optB88-vdW run on NbIr4Al5 [P4/mmm], (110) facet, film thickness 8.4 Å finished: density of states within about 0.2 eV of the Fermi level = 0.437 states/eV per atom